Calculated properties

cubic Si(110) on tetragonal CuAlS<sub>2</sub>(110), coincidence cell 2 by r²SCAN+rVV10 with HSE06 band edges (remark: not checked against measurements) => barrier height for holes going from Si to CuAlS<sub>2</sub> 1.38 eV, barrier height for electrons going from CuAlS<sub>2</sub> to Si -0.64 eV
ZrNBr on HfS3 by HSE06 with r²SCAN's spin-orbit shift => calculated band gap E<sub>g</sub> of HfS<sub>3</sub> 1.937 eV, calculated band gap E<sub>g</sub> of ZrNBr 2.579 eV
interface between Cu(111) and MgSiN<sub>2</sub>(100) by r²SCAN+rVV10 with HSE06 band edges => n-type barrier height 3.32 eV
Ru(0001) on Zr-ended CaZrO3(010) (orthorhombic perovskite structure) by r²SCAN+rVV10 (remark: this method failed a lab check: a work of adhesion's change between two substrates) => ideal work of separation 1.67 J m-2, work of adhesion (capped at twice the metal surface energy) 1.67 J m-2, Young's contact angle 119 °
trigonal SrMg<sub>2</sub>Sb<sub>2</sub>(0001) with a hexagonal Ni<sub>3</sub>N(0001) overlayer by r²SCAN+rVV10 => minimum distance across the interface d<sub>min</sub> 2.53 Å, interface dipole (ID) 2.01 eV
I4/mmm TaNi2(001) on P-3m1 SnS2(0001) by r²SCAN+rVV10 => minimum distance across the interface d<sub>min</sub> 2.15 Å, interface dipole (ID) -0.72 eV
La<sub>2</sub>Ni<sub>3</sub>/diamond(111) interface by r²SCAN with HSE06 band edges (remark: this method failed its lab check) => n-type barrier height 4.02 eV, p-type barrier height 1.27 eV
tetragonal HfSiO<sub>4</sub>(101) on tetragonal HfO<sub>2</sub>(100) by r²SCAN+rVV10 with HSE06 band edges => barrier height for holes going from HfSiO<sub>4</sub> to HfO<sub>2</sub> -0.03 eV, barrier height for electrons going from HfO<sub>2</sub> to HfSiO<sub>4</sub> 0.95 eV
cubic ZrO<sub>2</sub>(111) with a hexagonal Ti<sub>2</sub>InN(0001) overlayer by r²SCAN+rVV10 (remark: this method failed a lab check: work of separation) => ideal work of separation 2.17 J m-2
Be<sub>2</sub>Fe/4H-SiC(000-1) interface by r²SCAN with HSE06 band edges (remark: this method failed its lab check) => n-type barrier height 1.37 eV, p-type barrier height 1.77 eV
CuAl2 on AlN(000-1) by r²SCAN => interfacial energy per unit area (γ<sub>int</sub>) 1.48 J m-2
tetragonal Ba<sub>2</sub>CaWO<sub>6</sub>(001) with a tetragonal TiAlN<sub>2</sub>(001) [rock salt (100)] overlayer by r²SCAN+rVV10 => minimum distance across the interface d<sub>min</sub> 1.97 Å, interface dipole (ID) -1.84 eV